* Zr<sub>2</sub>Sn in P6<sub>3</sub>/mmc: LDA (remark: doubtful: it includes the strain energy of another functional's geometry) energy relative to the I4/mcm phase -56.46 meV atom⁻¹
* TlSe-type InGaSe<sub>2</sub>, initialized in the I4cm phase: HSE03 (remark: doubtful: it includes the strain energy of another functional's geometry) energy relative to the I4/mcm phase -33.16 meV atom⁻¹